Simulation summary

DFT-PBEsol gives MgZn2O3 (space group No. 36) (Cmc21 ordering, 44% unlike pairs) (remark: doubtful: it includes the strain energy of another functional's geometry) an E − E(Cmc21 order, 33% unlike pairs) of -1.497 meV per atom.